Computed values

r2SCAN+SOC gives PtAgRu6 (space group P4/mmm, #123) an enthalpy of formation of 0.34 eV/atom.

hybrid DFT (HSE06) predicts that Cs8SeSTe2 (space group P2/m) (on the lattice of Rb8SeSTe2) has a theoretical smallest direct gap of 2.825 eV.

M06-HF predicts that SrBiO3 (space group P2_1/c, #14) (-1.5% biaxial strain in the (010) plane) has a strong-absorption edge at α = 10 × 10⁴ cm⁻¹ of 7.598 eV, a 589 nm reflectivity of 9.658 %, an optical constant n at 589 nm of 1.902, an imaginary part of the refractive index at 589 nm of 0.000, an optical constant n at 193 nm of 2.242 and an imaginary part of the refractive index at 193 nm of 0.000.

hybrid DFT (HSE06) gives Ba2SrCaS4 (space group P-1) a volumetric mass density of 3.773 g/cm3, an average nearest-neighbor distance of 3.031 angstrom, a lattice parameter a of 8.703 angstrom, a b-axis length of 8.707 angstrom and a unit-cell edge length c of 8.709 angstrom.